Calculated properties

| Crystal | System | Method | Remark | Result |
|---|---|---|---|---|
| aqueous cleavage of the Si-O bond of SiH-O at a corner of the cage Si4O6, whose other corners bear H (a cluster model of hydrogen silsesquioxane) by acid hydrolysis with H3O⁺ | with 3 extra explicit water molecules and 1 M etchant, via an associative route | ωB97M-V/SMD//B3LYP-D4 | this method missed its lab check; the change with temperature is unreliable; probably too high, as the hydronium must stay beside the bond | Gibbs energy barrier at 80 °C (largest rise from the reactants or any minimum reached first) 73.4 kJ/mol; log10 of the Eyring rate per bond in s⁻¹ (80 °C, 1 mol/L of etchant) 2.0; Gibbs energy barrier at 160 °C (largest rise from the reactants or any minimum reached first) 89.0 kJ/mol; log10 of the Eyring rate per bond in s⁻¹ (160 °C, 1 mol/L of etchant) 2.2 |
| the aqueous cleavage of the Ge-Ge bond of Ge(OH)3-GeH3 (a cluster model of germanium) by OH⁻ | 3 further explicit waters, etchant at 1 mol/L, associative path | ωB97M-V/SMD//B3LYP-D4 | this method missed its lab check; the change with temperature is unreliable; ωB97M-V's barriers for Ge and SiGe are far above those from measured etch rates | Gibbs energy barrier at 80 °C (largest rise from the reactants or any minimum reached first) 89.0 kJ/mol; log10 of the Eyring rate per bond in s⁻¹ (80 °C, 1 mol/L of etchant) -0.3 |
| H2PO4⁻-mediated Si–O bond scission in the SiO2 model cluster Si(OH)F2-OSiH3 in water | with 3 extra explicit water molecules and 1 M etchant, via an associative route | ωB97M-V/SMD//B3LYP-D4 | this method missed its lab check; the change with temperature is unreliable | Gibbs energy barrier at 80 °C (largest rise from the reactants or any minimum reached first) 46.5 kJ/mol; log10 of the Eyring rate per bond in s⁻¹ (80 °C, 1 mol/L of etchant) 6.0; Gibbs energy barrier at 160 °C (largest rise from the reactants or any minimum reached first) 61.7 kJ/mol; log10 of the Eyring rate per bond in s⁻¹ (160 °C, 1 mol/L of etchant) 5.5 |
| Hf–O bond-breaking reaction of the HfO2 model cluster Hf(OH)3-OHf(OH)3 with HO2⁻ (O–O bond retained) in water | 3 additional explicit waters, etchant concentration 1 mol/L, via initial coordination of the entering group to the metal | ωB97M-V/SMD//B3LYP-D4 | this method missed its lab check; the change with temperature is unreliable; the metal has fewer neighbors than in many solids, so may react far more easily than its film; the metal may hold too few waters; ωB97M-V's barriers on metals are below measured ones; forms with a further bridge, which can be much lower, were left out | Gibbs energy barrier at 80 °C (largest rise from the reactants or any minimum reached first) 61.1 kJ/mol; log10 of the Eyring rate per bond in s⁻¹ (80 °C, 1 mol/L of etchant) 3.8 |
| wet-etch step in which HF and H3O⁺ in water jointly break the Si-N bond of the SiCN cluster model Si(CH3)3-NHSiH3 | microsolvated by 3 additional H2O, c(preassociated etchant) = 1 mol/L, direct path without an adduct | ωB97M-V/SMD//B3LYP-D4 | this method missed its lab check; the change with temperature is unreliable; ωB97M-V's Si-N barriers are far below those from measured etch rates | Gibbs energy barrier at 80 °C (largest rise from the reactants or any minimum reached first) 28.6 kJ/mol; log10 of the Eyring rate per bond in s⁻¹ (80 °C, 1 mol/L of preassociated etchant) 8.6 |
| H3O⁺-mediated acid hydrolysis of Ge(OH)3-Cl at the germanium–chlorine bond in aqueous media | with 3 extra explicit water molecules and 1 M etchant, via an associative route | ωB97M-V/SMD//B3LYP-D4 | this method missed its lab check; the change with temperature is unreliable; probably too high, as the hydronium must stay beside the bond | Gibbs energy barrier at 80 °C (largest rise from the reactants or any minimum reached first) 90.0 kJ/mol; log10 of the Eyring rate per bond in s⁻¹ (80 °C, 1 mol/L of etchant) -0.4; Gibbs energy barrier at 160 °C (largest rise from the reactants or any minimum reached first) 108.3 kJ/mol; log10 of the Eyring rate per bond in s⁻¹ (160 °C, 1 mol/L of etchant) -0.1 |
| aqueous oxidation of the Si-H bond of Si(OSiH3)2(SiH3)-H (a cluster model of silicon's native oxide) by HO2⁻ | multistep oxidation in 1 M etchant with 3 extra explicit solvent waters | ωB97M-V/SMD//B3LYP-D4 | this method missed its lab check; the change with temperature is unreliable | Gibbs energy barrier at 80 °C (largest rise from the reactants or any minimum reached first) 59.5 kJ/mol; log10 of the Eyring rate per bond in s⁻¹ (80 °C, 1 mol/L of etchant) 4.1 |
| the aqueous cleavage of the Si-N bond of Si(NH2)2-NH in the ring Si(NH2)2NH(SiH2NH)2 (a cluster model of silicon nitride) by water (helped by H3PO4) | 3 further explicit waters, etchant at 1 mol/L, associative path | ωB97M-V/SMD//B3LYP-D4 | this method missed its lab check; the change with temperature is unreliable; another path, with a much lower barrier, may be taken instead; ωB97M-V's Si-N barriers are far below those from measured etch rates | Gibbs energy barrier at 80 °C (largest rise from the reactants or any minimum reached first) 44.5 kJ/mol; log10 of the Eyring rate per bond in s⁻¹ (80 °C, 1 mol/L of etchant) 6.3; Gibbs energy barrier at 160 °C (largest rise from the reactants or any minimum reached first) 55.6 kJ/mol; log10 of the Eyring rate per bond in s⁻¹ (160 °C, 1 mol/L of etchant) 6.2 |
| HF2⁻-mediated Si–Sn bond scission in the SiGeSn model cluster SiF3-SnH3 in water | with 3 extra explicit water molecules and 1 M etchant, via an associative route | ωB97M-V/SMD//B3LYP-D4 | this method missed its lab check; the change with temperature is unreliable; rough, as its top isn't a saddle | Gibbs energy barrier at 80 °C (largest rise from the reactants or any minimum reached first) 34.1 kJ/mol; log10 of the Eyring rate per bond in s⁻¹ (80 °C, 1 mol/L of etchant) 7.8 |
| the aqueous cleavage of the Ge-H bond of GeH(GeH3)2-H (a cluster model of germanium) by two HF | 3 further explicit waters, etchant at 1 mol/L, its parts already together, direct path with no adduct | ωB97M-V/SMD//B3LYP-D4 | this method missed its lab check; the change with temperature is unreliable; ωB97M-V's barriers for Ge and SiGe are far above those from measured etch rates | Gibbs energy barrier at 80 °C (largest rise from the reactants or any minimum reached first) 149.0 kJ/mol; log10 of the Eyring rate per bond in s⁻¹ (80 °C, 1 mol/L of preassociated etchant) -9.2 |
| Si-Si dimer bond cleavage step of silicon etching by aqueous OH⁻ (modeled at Si(OH)-Si in a cage of nine Si atoms cut from Si(100) and capped with H) | 3 more waters included explicitly, 1 mol dm⁻³ etchant, proceeds directly with no adduct | ωB97M-V/SMD//B3LYP-D4 | this method missed its lab check; the change with temperature is unreliable; a lower path may exist | Gibbs energy barrier at 80 °C (largest rise from the reactants or any minimum reached first) 67.1 kJ/mol; log10 of the Eyring rate per bond in s⁻¹ (80 °C, 1 mol/L of etchant) 2.9 |
| the aqueous cleavage of the Si-O bond of Si(OSiH3)2Cl-OSiH3 (a cluster model of SiO2) by H3PO4 | 3 further explicit waters, etchant at 1 mol/L, associative path | ωB97M-V/SMD//B3LYP-D4 | this method missed its lab check; the change with temperature is unreliable | Gibbs energy barrier at 80 °C (largest rise from the reactants or any minimum reached first) 93.0 kJ/mol; log10 of the Eyring rate per bond in s⁻¹ (80 °C, 1 mol/L of etchant) -0.9; Gibbs energy barrier at 160 °C (largest rise from the reactants or any minimum reached first) 112.6 kJ/mol; log10 of the Eyring rate per bond in s⁻¹ (160 °C, 1 mol/L of etchant) -0.6 |